First-principles data

orthorhombic SnGeHf2O8 (Cmm2)
functional: PBEsol
average electron effective mass: 0.39 mₑ